Compound & Symmetry & Method & Result \\
\hline
PbAl$_2$Se$_2$S$_2$ & Cccm, No. 66 & HSEsol & magnetic moment per atom 0.00 μB/atom \\
Sr$_6$CrTi$_5$IrV$_{11}$O$_{48}$ & P1, No. 1 & DFT-HSE06 & calculated band gap 1.78 eV \\